We ran WC on calcium copper sulfide (CaCuS$_{2}$) [P4/mmm, no. 123] and found that its atomic volume is 19.3 Å³ per atom.